Within DFT-HSE06, a platinum dopant on an iridium site (Pt<sub>Ir</sub>) (next to 12 Ir) in RuIr<sub>7</sub> in Fm-3m (1/28 substitution) is found to have an energy of substitution of 0.25 eV.
Within DFT-HSE06, a neutral Se vacancy (site 5 of 6) in MgCd2Zn3Se6 in P3m1 (36-atom cell, from the pure elements) (remark: doubtful: it includes the strain energy of another functional's geometry) is found to have a formation energy of 3.87 eV.
Within DFT-r2SCAN, a neutral native yttrium interstitial (Y<sub>i</sub>) in Y<sub>8</sub>SbAs<sub>3</sub>Te<sub>4</sub> in R-3m (32-site supercell) is found to have a largest host-atom relaxation distance of 0.513 Å.
Within SOGGA, La3CoGa3Ge2 in P-62m is found to have a DOS near E<sub>F</sub> (about ±0.2 eV) of 0.474 states/eV per atom, a spin polarisation in the vicinity of the Fermi level of 6.34 % and a highest spin magnetic moment among all atomic sites of 0.276 μ_B.
Within DFT-PBEsol, a (010)-oriented surface of Mg<sub>2</sub>Ta<sub>2</sub>O<sub>7</sub> in P-1 (15.4 Å slab) is found to have an electron affinity of 2.80 eV.
Within DFT-HSE06, a (0001)-oriented surface of PdAu<sub>8</sub>Zn<sub>6</sub> in R-3 (10.6 Å slab) (remark: doubtful) is found to have a DOS near E<sub>F</sub> (about ±0.2 eV) of 0.221 states/eV per atom.
An antimony dopant on a tantalum site (Sb<sub>Ta</sub>) in TaSi<sub>2</sub> in P3<sub>2</sub>12 (1/9 substitution) was studied in DFT-PBEsol, where its energy of substitution equals 5.40 eV.
Fr2KYBr6 in Fm-3m was studied in DFT-PBEsol, where its volume per atom equals 39.7 A^3/atom.
Within PET-OMat-S (machine-learned potential), VNi<sub>2</sub>Zn in P4/mmm is found to have a minimum optical phonon frequency ω<sub>min</sub> at the Γ point (imaginary modes negative) of 145.3 cm⁻¹.
Within DFT-r2SCAN, MgCu2TiS4 in I-4 is found to have a mass density of 3.475 g/cc, an average distance from each atom to its closest neighbor of 2.314 Å, a unit-cell parameter a of 5.375 Å, a c lattice constant of 10.83 Å and a mean separation ⟨d⟩ between copper and its 4 closest neighbors of 2.306 Å.
A (001)-oriented surface of Fe<sub>5</sub>Co<sub>6</sub>Si in Immm (17.7 Å slab) was studied in DFT-HSE06, where its net magnetization equals 2.17 Bohr magnetons per atom.
Within DFT-r2SCAN, IrNi5 in Amm2 is found to have a heat of formation of 0.05 eV atom⁻¹.
Within DFT-r2SCAN, Mn<sub>5</sub>Fe<sub>2</sub>Ni<sub>3</sub> in P4/mmm (remark: doubtful: it relaxed to a cell whose proportions differ from the given one's by over 8%) is found to have a volume per atom of 12.7 A^3/atom.
Ga3Al2P4Sb in Imm2 was studied in DFT-PBEsol, where its calculated largest energy gap near the Fermi level equals 0.685 eV and its calculated HOMO-LUMO gap equals 0.685 eV.
Within DFT-PBEsol, LaYPdCu in F-43m is found to have a minimum optical phonon frequency ω<sub>min</sub> at the Γ point (imaginary modes negative) of 53.38 cm⁻¹.
Within DFT-PBEsol, a neutral oxygen vacancy (V<sub>O</sub>) (site 2 of 3) in KCrC<sub>4</sub>H<sub>4</sub>O<sub>10</sub> in C2/m (pure-element reservoirs, 40-atom supercell) is found to have a formation energy of 4.37 eV.
Within r2SCAN+rVV10, a (001)-oriented surface of TiTe in Pnma (10.0 Å slab) (remark: doubtful: it includes the strain energy of another functional's geometry) is found to have a surface energy of 1.07 J/m^2.
NiCu<sub>2</sub> in P-3m1 was studied in DFT-PBEsol, where its volume per atom equals 10.9 A^3/atom.
Within DFT-PBEsol, a neutral cobalt vacancy (V<sub>Co</sub>) (next to 4 Co and 8 Cu) in CoNiCu in P4mm (pure-element reservoirs, 54-atom supercell) is found to have a formation energy of 1.11 eV.
Within PBEsol+DMFT, a neutral S vacancy (next to 1 Fe and 3 Ni) in FeCoNi4S8 in I-4m2 (28-atom cell) (remark: doubtful: the result may owe much to the strain of another method's geometry) is found to have a largest persistent d-electron local moment in the paramagnet of 2.500 μ_B and a largest instantaneous d-shell magnetic moment of 2.761 μ_B.
Neutral antisite yttrium on the scandium sublattice (Y<sub>Sc</sub>) (site 1 of 3) in Y<sub>2</sub>Sc<sub>3</sub>InN<sub>6</sub> in C2 (pure-element reservoirs, 36-atom supercell) was studied in DFT-PBEsol, where its formation energy equals 0.50 eV.
Within r2SCAN+D3(BJ), a niobium dopant on a zirconium site (Nb<sub>Zr</sub>) in ZrSnSe<sub>4</sub> in Pmn2<sub>1</sub> (1/4 substitution) is found to have a unit-cell parameter a of 3.767 Å, a lattice constant b of 6.701 Å, a c lattice constant of 12.39 Å, a mean dopant-site bond length (CN = 6) of 2.623 Å and a ΔV/V (per-atom volumes) of -0.865 %.
Within DFT (LDA), a manganese dopant on an aluminum site (Mn<sub>Al</sub>) (next to 6 Al and 6 Ti) in HfGa2-type TiAl<sub>2</sub> (x_Mn = 12.5%) is found to have a DOS near E<sub>F</sub> (about ±0.4 eV) of 0.639 states/eV per atom, a spin polarisation in the vicinity of the Fermi level of -3.94 %, a cell spin magnetic moment of 1.435 μ_B and a highest spin magnetic moment among all atomic sites of 1.658 μ_B.
A (001)-oriented surface of Ni<sub>2</sub>Cu in I4<sub>1</sub>/amd (10.5 Å slab) was studied in vdW-DF2, where its net magnetization equals 0.33 Bohr magnetons per atom.